DFT results

Within revPBE, Nb substituting for W in WCu5 (P6322) (16.7% Nb) is found to have a near-Fermi-level density of states (DOS, window half-width ≈ 0.4 eV) of 0.629 states/eV per atom.